Calculated properties

| compound | symmetry | case | method | remark | highest phonon wavenumber at q = 0 (without LO–TO splitting) [cm^-1] |
|---|---|---|---|---|---|
| CsK₂InCl₆ | R3, no. 146 | - | PBEsol | without LO-TO splitting | 261 |
| HfMoN₂ | P6̄, no. 174 | - | PET-OMAD-S (machine-learned potential) | without LO-TO splitting | 696 |
| MgSr2Zn | Fm-3m | - | PBEsol | without LO-TO splitting | 175 |
| Ni₅Ag | P4/mmm, no. 123 | lattice fixed to that of Pd₅Ag | PBEsol | doubtful: a control may not isolate what it is meant to, or may not be quite as described; without LO-TO splitting | 188 |
| ZrNi₅As | P4/mmm, no. 123 | - | PBEsol | without LO-TO splitting | 294 |
| ordered Cd₀.₈Zn₀.₂S₀.₈Se₀.₂ | R3m, no. 160 | - | Stillinger-Weber (force field) | without LO-TO splitting | 423 |
| ordered InP₀.₅As₀.₂₅Sb₀.₂₅ | P3m1, no. 156 | - | r2SCAN | without LO-TO splitting | 319 |
| CaTlSbBr2Cl4 | C2 | - | r2SCAN | without LO-TO splitting | 240 |
| InCu₂Sn₄ | R3̄m, no. 166 | -2% equibiaxial strain in (112̄0) | r2SCAN | without LO-TO splitting | 160 |
| Co₂AlSi | Fm3̄m, no. 225 | +0.8% equibiaxial strain in (110) | vdW-DF2 | without LO-TO splitting | 327 |
| Ta₂SiP₃ | P4̄m2, no. 115 | - | MACE-MPA-0 (machine-learned potential) | without LO-TO splitting | 267 |
| AuAlS₂ | R3̄m, no. 166 | - | PBEsol | without LO-TO splitting | 472 |